Relaxed structures from a DFT study of P on Si's site next to a vacancy of Si in SiGe (F-43m)

They can include metastable forms and reference structures, such as a clean host or a free molecule. Learned potentials proposed many of the starting structures, and made any amorphous part.

A periodic cell (Ge128PSi126, net moment 1 μB), relaxed in DD-r2SCAN (7.7% exact exchange):
255
Lattice="-11.077 11.077 11.077 11.077 -11.077 11.077 11.077 11.077 -11.077" pbc="T T T"
Si 9.692 9.69 -9.687
Ge 8.311 8.305 -8.297
Ge 13.842 8.308 -8.299
Ge 11.077 11.072 -8.299
Ge 8.31 13.835 -8.294
Si 9.688 6.918 -6.907
Si 15.214 6.925 -6.901
Si 6.936 9.685 -6.898
Si 12.456 9.686 -6.91
Si 9.695 12.444 -6.901
Ge 8.305 5.536 -5.518
Ge 13.821 5.557 -5.488
Ge 5.552 8.301 -5.514
Ge 11.071 8.302 -5.516
Ge 8.327 11.051 -5.489
Ge 5.543 13.842 -5.534
Si 9.692 4.178 -4.11
Si 15.224 4.157 -4.144
Si 6.948 6.922 -4.11
Si 12.389 6.922 -4.073
Si 9.691 9.62 -4.073
Si 4.157 9.691 -4.148
Si 6.926 12.455 -4.143
Ge 13.84 2.774 -2.762
Ge 19.38 2.77 -2.772
Ge 5.529 5.529 -2.775
Ge 2.769 8.306 -2.767
Ge 5.543 11.071 -2.762
Ge 2.769 13.848 -2.772
Ge 5.54 16.611 -2.772
Ge 10.977 5.587 -2.634
Ge 8.356 8.208 -2.635
Si 9.692 1.387 -1.385
Si 15.232 1.384 -1.382
Si 20.767 1.384 -1.385
Si 6.915 4.146 -1.397
Si 1.384 4.151 -1.384
Si 12.449 4.169 -1.379
Si 17.994 4.157 -1.383
Si 4.156 6.922 -1.385
Si 15.218 6.927 -1.36
Si 1.385 9.696 -1.385
Si 6.938 9.68 -1.379
Si 9.697 12.448 -1.359
Si 4.154 12.462 -1.382
Si 1.384 15.233 -1.385
Si 6.927 15.225 -1.383
Si 4.154 17.997 -1.385
Ge 10.923 8.153 -0.307
Ge 8.339 5.569 -0.121
Ge 13.852 -0.003 0.004
Ge 19.386 -0.002 0.003
Ge -0.001 2.765 0.001
Ge 5.532 2.762 -0.003
Ge 11.083 2.767 0
Ge 16.616 2.768 0.004
Ge 2.768 5.539 -0.003
Ge 13.83 5.542 0.019
Ge 0.001 8.309 0.001
Ge 5.537 8.314 0
Ge 2.767 11.083 0.005
Ge 8.312 11.06 0.019
Ge 5.537 13.846 0.004
Ge 0.001 13.85 0.003
Ge 2.768 16.616 0.003
Ge -0.001 19.383 0.003
Si 9.692 4.193 1.328
Si 6.963 6.922 1.328
Si 12.405 6.987 1.295
Si 9.757 9.635 1.295
Si 4.151 -1.386 1.388
Si 9.691 -1.385 1.386
Si 15.239 -1.386 1.393
Si 1.384 1.381 1.388
Si 6.926 1.388 1.378
Si 12.464 1.382 1.385
Si 18.003 1.381 1.391
Si -1.383 4.145 1.392
Si 4.158 4.156 1.378
Si 15.231 4.155 1.384
Si 1.385 6.921 1.386
Si -1.383 9.695 1.388
Si 4.151 9.695 1.385
Si 1.384 12.47 1.393
Si 6.925 12.461 1.384
Si -1.383 15.233 1.39
Si 4.151 15.233 1.391
Si 1.382 17.999 1.39
Ge 8.314 2.791 2.738
Ge 5.561 5.544 2.738
Ge 11.08 5.567 2.72
Ge 8.337 8.31 2.72
Ge 13.817 8.296 2.74
Ge 11.066 11.047 2.74
Ge 8.304 -2.769 2.773
Ge 13.853 -2.77 2.776
Ge 5.541 0.001 2.766
Ge 11.081 -0.001 2.768
Ge 16.626 -0.004 2.785
Ge 2.771 2.771 2.766
Ge 13.848 2.769 2.767
Ge 0 5.535 2.773
Ge 16.616 5.535 2.77
Ge -2.767 8.306 2.769
Ge 2.768 8.311 2.769
Ge 0 11.083 2.776
Ge 5.539 11.078 2.767
Ge -2.769 13.849 2.776
Ge 8.305 13.846 2.77
Ge 2.766 13.857 2.785
Ge -0.002 16.619 2.78
Ge 5.528 16.617 2.783
Si 4.16 1.39 4.148
Si 9.696 1.398 4.136
Si 6.932 4.162 4.136
Si 12.455 4.172 4.124
Si 4.168 6.926 4.136
Si 9.695 6.925 4.129
Si 15.219 6.925 4.135
Si 6.942 9.685 4.124
Si 12.461 9.691 4.14
Si 9.695 12.45 4.135
Si 9.691 -4.153 4.156
Si 15.238 -4.155 4.165
Si 6.919 -1.381 4.158
Si 12.464 -1.385 4.156
Si 15.233 1.384 4.157
Si 1.388 4.149 4.158
Si -4.152 4.151 4.157
Si -1.383 6.921 4.156
Si 1.385 9.694 4.156
Si -1.386 12.469 4.165
Si 4.154 12.463 4.157
Si -4.152 15.233 4.163
Si 1.378 15.244 4.179
Ge 8.306 -5.538 5.541
Ge 5.532 -2.769 5.549
Ge 11.078 -2.77 5.539
Ge 2.774 0.004 5.531
Ge 8.313 0.009 5.528
Ge 13.849 -0.001 5.541
Ge 0 2.763 5.549
Ge 5.547 2.777 5.528
Ge 11.08 2.782 5.521
Ge -2.768 5.536 5.541
Ge 2.779 5.543 5.528
Ge 8.315 5.545 5.525
Ge 13.843 5.539 5.525
Ge 0 8.308 5.539
Ge 5.551 8.31 5.521
Ge 11.075 8.306 5.525
Ge -2.774 11.073 5.534
Ge 2.769 11.08 5.541
Ge 8.309 11.073 5.525
Ge 5.535 13.85 5.542
Ge -0.006 13.86 5.563
Si 6.923 -4.152 6.928
Si 12.462 -4.156 6.923
Si 4.154 -1.364 6.929
Si 9.695 -1.379 6.919
Si 1.406 1.384 6.929
Si 6.933 1.394 6.914
Si 12.462 1.392 6.915
Si -1.382 4.153 6.928
Si 4.164 4.163 6.914
Si 9.695 4.159 6.913
Si 15.229 4.154 6.918
Si -4.158 6.922 6.919
Si 1.391 6.926 6.919
Si 6.929 6.926 6.913
Si 12.46 6.923 6.914
Si -1.387 9.692 6.923
Si 4.162 9.692 6.915
Si 9.693 9.69 6.914
Si -4.159 12.453 6.919
Si 1.383 12.465 6.929
Si 6.924 12.459 6.917
Ge 5.527 -5.526 8.311
Ge 11.077 -5.543 8.306
Ge 8.312 -2.767 8.307
Ge 2.762 -2.748 8.321
Ge 0.022 -0.008 8.321
Ge 5.555 0.008 8.304
Ge 11.079 0.006 8.304
Ge -2.757 2.758 8.312
Ge 2.778 2.785 8.304
Ge 8.315 2.776 8.304
Ge 0.003 5.542 8.307
Ge 5.545 5.545 8.304
Ge 11.078 5.54 8.303
Ge -2.773 8.307 8.306
Ge 2.776 8.309 8.304
Ge 8.31 8.309 8.303
Ge 13.844 8.303 8.304
Ge -5.544 11.071 8.305
Ge -0.001 11.076 8.31
Ge 5.541 11.077 8.305
Ge 11.073 11.074 8.304
Ge -2.779 13.836 8.301
Si 9.695 -4.156 9.693
P 1.401 -1.369 9.728
Si 6.93 -1.382 9.693
Si 4.172 1.403 9.672
Si 9.696 1.389 9.691
Si 1.387 4.16 9.693
Si 6.929 4.159 9.689
Si -1.386 6.925 9.693
Si 4.159 6.926 9.691
Si 9.693 6.923 9.691
Si -4.157 9.691 9.693
Si 1.389 9.692 9.692
Si 6.926 9.692 9.692
Si 12.458 9.688 9.69
Si -6.93 12.454 9.688
Ge 8.31 -5.544 11.08
Ge 5.547 -2.769 11.078
Ge 2.795 0.025 11.069
Ge 8.313 0.004 11.078
Ge 0 2.778 11.078
Ge 5.547 2.777 11.081
Ge -2.774 5.54 11.08
Ge 2.773 5.543 11.078
Ge 8.311 5.541 11.081
Ge -5.542 8.306 11.079
Ge 0.002 8.309 11.078
Ge 5.543 8.308 11.08
Ge -8.313 11.072 11.078
Ge -2.768 11.076 11.074
Si 6.927 -4.159 12.464
Si 4.15 -1.399 12.458
Si 1.37 1.38 12.458
Si 6.927 1.387 12.463
Si -1.389 4.157 12.464
Si 4.157 4.157 12.463
Si -4.162 6.924 12.469
Si 1.388 6.925 12.465
Si 6.926 6.924 12.467
Ge 5.532 0.003 13.838
Ge 2.772 2.763 13.838
Ge -0.001 5.54 13.846
Ge 5.542 5.539 13.853
Si 6.918 -1.388 15.223
Si 4.152 1.382 15.23
Si 1.381 4.148 15.223
Si -4.156 4.155 15.234
Ge 5.53 -2.773 16.606
Ge 2.765 -0.005 16.609
Ge -0.003 2.76 16.606
Ge 5.536 2.766 16.615
Ge 2.766 5.533 16.611
Si 4.15 -1.389 17.996
Si 1.381 1.38 17.996
Si -1.385 4.149 17.996
Si 4.145 4.149 17.996
Ge 2.763 2.764 19.382

A periodic cell (Ge128PSi126, net moment 1 μB), relaxed in HSEsol:
255
Lattice="-11.0289 11.0289 11.0289 11.0289 -11.0289 11.0289 11.0289 11.0289 -11.0289" pbc="T T T"
Si 9.65 9.642 -9.64
Ge 8.276 8.264 -8.254
Ge 13.783 8.272 -8.257
Ge 11.028 11.015 -8.253
Ge 8.277 13.743 -8.226
Si 9.645 6.883 -6.867
Si 12.396 9.638 -6.866
Si 6.899 15.151 -6.879
Si 6.91 9.63 -6.849
Si 9.65 12.34 -6.823
Ge 8.265 5.506 -5.486
Ge 13.794 5.529 -5.481
Ge 11.025 8.247 -5.472
Ge 5.527 8.258 -5.475
Ge 5.524 13.767 -5.503
Ge 8.303 10.922 -5.387
Si 15.177 4.136 -4.131
Si 9.664 4.178 -4.082
Si 6.893 6.858 -4.072
Si 12.385 6.883 -4.077
Si 4.132 9.644 -4.127
Si 6.902 12.377 -4.113
Si 9.646 9.444 -3.931
Ge 8.26 2.771 -2.762
Ge 13.795 2.766 -2.754
Ge 5.451 5.481 -2.78
Ge 2.762 13.779 -2.761
Ge 5.515 16.535 -2.761
Ge 5.528 10.994 -2.742
Ge 11.053 10.978 -2.719
Ge 8.287 13.761 -2.748
Ge 10.97 5.602 -2.639
Ge 8.29 7.961 -2.44
Si 4.13 1.382 -1.383
Si 9.647 1.398 -1.384
Si 15.173 1.379 -1.376
Si 6.87 4.16 -1.403
Si 12.416 4.165 -1.389
Si 4.12 6.891 -1.378
Si 4.141 12.393 -1.374
Si 1.383 15.163 -1.379
Si 6.897 15.152 -1.381
Si 4.137 17.918 -1.379
Si 6.899 9.598 -1.341
Si 9.656 12.375 -1.349
Ge 8.263 5.773 -0.314
Ge 10.918 8.098 -0.326
Ge 2.754 0 0.002
Ge 8.274 0.011 -0.007
Ge 13.787 0.012 0.005
Ge 19.302 -0.008 0.007
Ge -0.006 2.747 0.007
Ge 5.508 2.77 -0.007
Ge 11.025 2.798 -0.023
Ge 16.552 2.752 0.009
Ge 2.743 5.514 0
Ge 13.783 5.522 0.021
Ge -0.005 8.274 0.003
Ge 5.46 8.291 0.026
Ge 2.736 11.043 0.005
Ge 8.278 10.992 0.024
Ge -0.005 13.798 0.003
Ge 5.515 13.779 0.002
Ge 2.758 16.543 0.003
Ge 0.002 19.299 0.004
Si 9.629 4.31 1.196
Si 6.897 6.907 1.319
Si 12.38 6.974 1.294
Si 9.733 9.572 1.276
Si 4.132 -1.374 1.384
Si 9.649 -1.37 1.374
Si 15.169 -1.373 1.391
Si 1.373 1.371 1.388
Si 6.898 1.402 1.362
Si 12.398 1.404 1.367
Si 17.928 1.366 1.394
Si -1.381 4.108 1.406
Si 4.129 4.14 1.373
Si 15.174 4.137 1.379
Si 1.368 6.888 1.386
Si -1.378 9.656 1.386
Si 4.096 9.667 1.395
Si 1.368 12.424 1.389
Si 6.895 12.396 1.376
Si -1.38 15.174 1.387
Si 4.136 15.164 1.382
Si 1.379 17.921 1.386
Ge 8.285 2.861 2.649
Ge 5.522 0.014 2.748
Ge 11.03 0.016 2.744
Ge 5.524 5.525 2.725
Ge 11.027 5.566 2.678
Ge 8.296 8.274 2.694
Ge 13.778 8.265 2.737
Ge 11.021 10.987 2.722
Ge 8.27 -2.752 2.753
Ge 13.793 -2.755 2.767
Ge 16.559 -0.01 2.785
Ge 2.754 2.758 2.756
Ge 13.789 2.763 2.752
Ge -0.005 5.504 2.77
Ge -2.753 8.271 2.763
Ge 2.736 8.275 2.768
Ge -0.004 11.04 2.769
Ge 5.508 11.029 2.757
Ge -2.756 13.793 2.767
Ge 2.755 13.798 2.772
Ge 8.271 13.778 2.752
Ge 0 16.548 2.772
Si 4.138 -4.133 4.145
Si 6.894 -1.365 4.131
Si 12.405 -1.369 4.132
Si 4.14 1.385 4.129
Si 9.65 1.444 4.068
Si 15.166 1.378 4.139
Si 1.376 4.122 4.148
Si 6.901 4.154 4.105
Si 12.392 4.164 4.086
Si -1.379 6.89 4.145
Si 4.141 6.898 4.118
Si 9.65 6.9 4.101
Si 6.911 9.641 4.1
Si -4.136 9.651 4.135
Si 1.368 9.656 4.148
Si 4.135 12.411 4.14
Si 9.655 12.386 4.11
Si -4.137 15.166 4.148
Si 15.171 -4.14 4.154
Si -1.378 12.423 4.153
Si 1.38 15.181 4.162
Ge 5.519 -2.752 5.518
Ge 11.025 -2.75 5.507
Ge 2.764 0 5.509
Ge 8.281 0.042 5.471
Ge 13.787 0 5.516
Ge -0.002 2.734 5.537
Ge 5.525 2.769 5.495
Ge 11.031 2.781 5.484
Ge -2.755 5.507 5.524
Ge 2.762 5.517 5.506
Ge 8.278 5.525 5.493
Ge 13.781 5.514 5.493
Ge -0.007 8.274 5.525
Ge 5.526 8.274 5.494
Ge 11.028 8.266 5.496
Ge -2.761 11.034 5.516
Ge 2.756 11.034 5.52
Ge 8.273 11.019 5.497
Ge -0.002 13.809 5.544
Ge 5.521 13.786 5.514
Si 6.9 -4.132 6.893
Si 12.396 -4.136 6.887
Si 4.149 -1.356 6.896
Si 9.65 -1.353 6.869
Si 1.39 1.353 6.909
Si 6.908 1.397 6.875
Si 12.403 1.391 6.877
Si -1.376 4.127 6.904
Si 4.141 4.139 6.881
Si 9.654 4.147 6.878
Si 15.162 4.13 6.884
Si -4.136 6.892 6.895
Si 1.383 6.895 6.892
Si 6.895 6.892 6.881
Si 12.409 6.892 6.882
Si 4.145 9.65 6.884
Si 9.648 9.64 6.881
Si -1.383 9.656 6.9
Si -4.14 12.412 6.894
Si 1.382 12.417 6.902
Si 6.899 12.4 6.885
Ge 5.515 -5.502 8.275
Ge 11.023 -5.52 8.267
Ge 13.772 -2.759 8.274
Ge 2.77 -2.733 8.285
Ge 8.28 -2.746 8.261
Ge 5.542 0.013 8.263
Ge 11.026 0.013 8.261
Ge 2.761 2.761 8.268
Ge 8.28 2.77 8.264
Ge 0.004 5.515 8.272
Ge 5.516 5.518 8.267
Ge 11.035 5.515 8.265
Ge -2.761 8.274 8.276
Ge 2.763 8.276 8.269
Ge 8.272 8.266 8.266
Ge 13.786 8.268 8.268
Ge -5.518 11.031 8.271
Ge -0.001 11.038 8.277
Ge 5.52 11.026 8.269
Ge 11.018 11.018 8.268
Ge 8.269 13.783 8.269
Si 6.907 -1.373 9.649
Si 12.397 -1.372 9.648
Si 4.165 1.398 9.629
Si 9.652 1.389 9.647
Si 6.901 4.146 9.646
Si 4.139 6.896 9.649
Si 9.655 6.893 9.649
Si 12.406 9.647 9.649
Si 6.893 -6.893 9.654
Si 12.396 -6.899 9.653
Si 4.137 -4.131 9.676
Si 9.65 -4.138 9.651
P 1.429 -1.369 9.7
Si 1.382 4.136 9.651
Si -1.376 6.895 9.652
Si 6.896 9.646 9.651
Si -4.139 9.655 9.654
Si 1.384 9.656 9.651
Si 9.645 12.401 9.652
Ge 8.278 -5.528 11.041
Ge 5.536 -2.758 11.031
Ge 2.802 0.024 11.025
Ge 8.279 0.007 11.03
Ge 0.001 2.756 11.027
Ge 5.528 2.769 11.034
Ge -2.761 5.513 11.024
Ge 2.76 5.517 11.029
Ge 8.274 5.523 11.034
Ge -5.519 8.273 11.031
Ge 0.004 8.276 11.031
Ge 5.514 8.275 11.033
Si 6.904 -4.143 12.416
Si 4.149 -1.391 12.408
Si 1.369 1.366 12.401
Si 6.902 1.385 12.411
Si -1.385 4.133 12.402
Si 4.138 4.139 12.409
Si -4.138 6.895 12.407
Si 1.383 6.895 12.411
Si 6.892 6.897 12.416
Ge 5.524 -5.523 13.793
Ge 5.517 0.006 13.781
Ge 2.76 2.747 13.775
Ge -5.514 5.514 13.789
Ge -0.007 5.514 13.777
Ge 5.516 5.515 13.795
Si 1.365 4.126 15.147
Si 4.137 -4.135 15.153
Si 1.384 -1.383 15.152
Si 4.133 1.374 15.163
Si -4.132 4.133 15.162
Si -1.381 6.896 15.16
Ge 5.513 -2.759 16.54
Ge 2.753 -0.006 16.539
Ge -0.006 2.742 16.528
Ge 5.505 2.755 16.543
Ge -2.756 5.514 16.54
Ge 2.734 5.508 16.528
Si 4.135 -1.38 17.92
Si 1.364 1.365 17.916
Si -1.38 4.127 17.914
Si 4.089 4.114 17.903
Ge 2.732 2.742 19.298
